{"formula": "AlIn3N3As", "sg": "Pm, No. 6", "case": "phosphorus replacing arsenic (P_As), site fraction 1/4", "xc": "DFT (PBEsol)", "substitution energy E_sub [eV]": -0.32}
{"formula": "Fr2AsCl5", "sg": "I4mm, No. 107", "case": "neutral chlorine vacancy defect (v_Cl) (site 1 of 2), 32 atoms per supercell, pure elements as reference", "xc": "HSE06 hybrid DFT", "remark": "doubtful: it includes the strain energy of another functional's geometry", "E_f [eV]": 1.85}
{"formula": "ZnPS3", "case": "neutral phosphorus vacancy defect (v_P) in a sheet, periodic cell with 30 atoms", "xc": "DFT-LDA", "conduction band minimum below the vacuum level [eV]": 4.76}
{"formula": "Rh5InAl4", "sg": "P4/mmm", "case": "(101) surface, 8.7 Å film", "xc": "optB86b-vdW", "DOS within ~0.2 eV of E_F [states/eV per atom]": 0.411}